{"compound": "monoclinic Sc₄SnSbTe₂", "space_group": "#10", "method": "r²SCAN", "mean density of states in a window of roughly ±0.4 eV centred on EF [states/eV per atom]": 0.364}
{"compound": "monoclinic InSeS", "space_group": "#14", "system": "neutral oxygen in an interstitial position, 24-atom cell, chemical potentials of the pure elements", "method": "AM05", "remark": "doubtful: it includes the strain energy of another functional's geometry", "defect formation enthalpy ΔHf [eV]": -0.3}
{"compound": "monoclinic ordered Zr₀.₇₅Ti₀.₂₅Te₂", "space_group": "#12", "method": "r2SCAN+SOC", "mean density of states in a window of roughly ±0.4 eV centred on EF [states/eV per atom]": 0.336}
{"compound": "triclinic SrCuO₄ (001) surface", "space_group": "#2", "system": "slab thickness = 6.1 Å", "method": "HSE", "remark": "doubtful: the gap is so narrow that the bands may be crossed or inverted", "theoretical Eg (direct) [eV]": 0.033}
{"compound": "triclinic AgZnInS₃", "space_group": "#1", "method": "HSE", "optical transition energy (median) [eV]": 6.801}
{"compound": "tetragonal Sc₂ZnAl₂", "space_group": "#127", "method": "PET-OMat-S (machine-learned potential)", "elastic tensor component C44 [GPa]": 71.95, "Poisson's ratio (Hill)": 0.231, "longitudinal sound speed in the polycrystalline material [km s⁻¹]": 6.318, "S-wave velocity of the polycrystalline material [km s⁻¹]": 3.735, "Debye temperature derived from elastic moduli [K]": 459.0}
{"compound": "cubic tricopper silicide", "space_group": "#221", "method": "PET-OMAD-S (machine-learned potential)", "enthalpy of formation [eV atom⁻¹]": -0.1, "lab value": "Cu3Si (phase not stated): formation enthalpy -13.6 kJ/mol"}
{"compound": "monoclinic WTiSiGe₃ (100) surface", "space_group": "#5", "system": "slab thickness = 4.2 Å", "method": "r2SCAN+SOC", "mean density of states in a window of roughly ±0.2 eV centred on EF [states/eV per atom]": 0.501}
{"compound": "hexagonal vanadium(IV) selenide", "space_group": "#187", "method": "HSE06+D3", "maximum local spin moment [μB]": 1.211}
{"compound": "K2TeBr4I2", "space_group": "I4/m", "system": "neutral K vacancy, 36-atom cell", "method": "HSE", "remark": "doubtful", "net spin magnetisation per cell [μB]": 1}
{"compound": "cubic Y₂RhPd (110) surface", "space_group": "#225", "system": "slab thickness = 9.7 Å", "method": "SevenNet-0 (machine-learned potential)", "specific surface energy [J m⁻²]": 0.9}
{"compound": "tetragonal titanium(II) telluride", "space_group": "#109", "system": "neutral tellurium vacancy, supercell size: 36 atoms", "method": "r²SCAN", "theoretical highest occupied to lowest unoccupied eigenvalue gap [eV]": 0.000}
{"compound": "D019 Ni₃In", "system": "vanadium on the indium site, 1 out of 6", "method": "GGA-PBEsol", "cell parameter a [Å]": 5.201, "c-axis lattice parameter [Å]": 4.162, "average distance from the impurity site to the 12 nearest atoms [Å]": 2.524, "change in average atomic volume [%]": -2.512}
{"compound": "tetragonal FeCo₅Al₄", "space_group": "#123", "method": "PET-OMat-S (machine-learned potential)", "remark": "without LO-TO splitting", "top zone-centre optical mode [cm^-1]": 392}
{"compound": "monoclinic Y₄InS₂", "space_group": "#11", "system": "neutral yttrium self-interstitial, supercell size: 28 atoms", "method": "vdW-DF-cx", "mean density of states in a window of roughly ±0.4 eV centred on EF [states/eV per atom]": 0.659}
{"compound": "C11b Cr₂Al", "system": "sodium on the chromium site, 1 out of 18", "method": "r²SCAN", "cell parameter a [Å]": 2.951, "c-axis lattice parameter [Å]": 8.714, "average distance from the impurity site to the 4 nearest atoms [Å]": 2.555, "change in average atomic volume [%]": 2.460}